Simulation summary

At the PW91 level, the alpha-quartz silica (0001) surface (film 5.4 angstroms in thickness) shows an ionization energy of 8.0 eV. As measured, SiO2 (amorphous) has an ionisation energy of 9.4 eV. At the PBE+D3 level, the (110) surface of SnGeO4 (space group I41md) (9.4 Å film) shows an ionization energy of 8.1 eV. At the DFT-r2SCAN level, the SnGeSi (11-20) surface (space group P3m1) (d_slab = 8.3 Å, hydrogen termination) shows an ionization energy of 4.6 eV. At the r2SCAN+rVV10 level, a sheet of chromium silicon telluride (space group R-3) (layer number N = 1) shows an ionization energy of 5.2 eV. At the r2SCAN+rVV10 level, the B3 titanium carbide (110) surface (film 11.7 angstroms in thickness) shows an ionization energy of 3.7 eV. At the DFT-HSE06 level, the (11-20) surface of In3Al2P2As3 (space group R3m) (4.1 Å film) shows an ionization energy of 5.9 eV. At the PBE0@PBE level, a sheet of ordered PbTe0.25Se0.75 shows an ionization energy of 4.9 eV. According to vdW-DF-C09, a (110) film of gallium phosphide (~8 Å thick, outermost P replaced by N) has an ionization energy of 5.0 eV. According to PBE+D3, a sheet of In2SeS (space group P-3m1) (3 layers) (remark: doubtful) has an ionization energy of 5.6 eV. At the DFT-r2SCAN level, the rock-salt scandium nitride (001) surface (film 13.6 angstroms in thickness) shows an ionization energy of 3.7 eV. According to HSE06@PBE, the (11-20) surface of Zn2SSe (space group R3m) (4.0 Å film) has an ionization energy of 6.8 eV. At the DFT-PBE level, the Al2B3N5 (100) surface (space group C2) (film 12.5 angstroms in thickness) shows an ionization energy of 5.6 eV.